Simulation summary

Task: estimate the HISS result for H_i in a-In-Ga-Zn-O (In:Ga:Zn = 3:2:1) (simulation cell of 174 atoms, sample ID 6, Fermi level at the conduction band bottom, energies vs. ½H$_2$) (remark: a learned potential made the glass; not checked against measurements).
Answer: formation energy E$_f$ at the most favorable site for charge -1, with the -1 state restricted to the hydride 0.31 eV

Q: What does HISS give for H_i in a-In-Ga-O (In:Ga = 3:1) (simulation cell of 180 atoms, sample ID 1, Fermi level at the conduction band bottom, energies vs. ½H$_2$) (remark: a learned potential made the glass; not checked against measurements)?
A: The minimum formation energy among the sites for charge +1 is -1.16 eV.

Q: What does HSE06 (relaxed in HSE06) give for H_i in a-In-Si-Zn-O (In:Si:Zn = 3:1:2) (simulation cell of 145 atoms, sample ID 1, Fermi level at the conduction band bottom, energies vs. ½H$_2$) (remark: a learned potential made the glass; not checked against measurements; includes a lasting rearrangement of the glass)?
A: The E$_{form}$ at the most stable site (OH beside 2 trapped e⁻, q = -1) is 0.40 eV.

Q: What does HISS give for an O vacancy in amorphous Ga-Zn oxide (Ga:Zn = 5:1) (174-atom sample no. 4, Fermi level at the conduction band minimum, against ½O2) (remark: a learned potential made the glass; not checked against measurements)?
A: The minimum formation energy among the sites for charge +2 is 4.53 eV.

Q: What does HISS give for H_i in a-In-W-O (In:W = 5:1) (simulation cell of 165 atoms, sample ID 4, Fermi level at the conduction band bottom, energies vs. ½H$_2$) (remark: a learned potential made the glass; not checked against measurements)?
A: The minimum formation energy among the sites for charge +1 is -0.87 eV and the formation energy E$_f$ at the most favorable site for charge -1, with the -1 state restricted to the hydride is 0.09 eV.

Task: estimate the DD-PBE0 result for interstitial H in amorphous In2O3 (in cells of 150 atoms) (150-atom sample no. 1, Fermi level at the conduction band minimum, against ½H2) (remark: a learned potential made the glass; not checked against measurements).
Answer: minimum formation energy among the sites for charge +1 -1.50 eV and formation energy E$_f$ at the most favorable site for charge -1, with the -1 state restricted to the hydride 1.01 eV

Task: estimate the DD-PBE0 result for H_i in a-In-Zn-O (In:Zn = 5:1) (simulation cell of 174 atoms, sample ID 7, Fermi level at the conduction band bottom, energies vs. ½H$_2$) (remark: a learned potential made the glass; not checked against measurements).
Answer: E$_{form}$ at the most stable site (OH beside 2 trapped e⁻, q = -1) 0.30 eV

Task: estimate the HISS result for interstitial H in amorphous In-Ga-Zn oxide (In:Ga:Zn = 2:3:1) (174-atom sample no. 6, Fermi level at the conduction band minimum, against ½H2) (remark: a learned potential made the glass; not checked against measurements).
Answer: minimum formation energy among the sites for charge +1 -0.70 eV